Formula & Space group & Method & m_h* along the heaviest direction [m0] & Splitting between the top two valence bands at the VBM [eV] & Smallest energy separation to the next band among states near the valence band maximum [eV] & Energy separation between the VBM and the opposite-spin valence band edge [eV] \\
\hline
Mg4HgAl2Te8 & No. 119 & r2SCAN+rVV10 & 1.79 & 0.12 & 0.00 & 0.00 \\